First-principles data

Nb₃TiCN₃ (P3m1) was studied in rSCAN, where its density of states within about 0.2 eV of the Fermi level equals 0.427 states/eV per atom.
A15 trimolybdenum silicide (Pm3̄n) was studied in DFT (r2SCAN) (remark: doubtful), where its density of states within about 0.2 eV of the Fermi level equals 0.470 states/eV per atom.
Within DFT (r2SCAN), Ga₄MoVTa (I4̄m2) (remark: doubtful: the average over energy may be far from the value at the Fermi level itself, and can even change the other way) is found to have a density of states within about 0.2 eV of the Fermi level of 0.637 states/eV per atom.
B2 TiRu (Pm-3m) (-1.5% uniaxial strain along [111]) was studied in SCAN+rVV10, where its density of states within about 0.2 eV of the Fermi level equals 0.217 states/eV per atom, its mean Fermi velocity equals 7.085 10⁵ m/s, its energy relative to the unstrained cell equals 2.615 meV/atom and its uniaxial stress, positive in tension equals -3.953 GPa.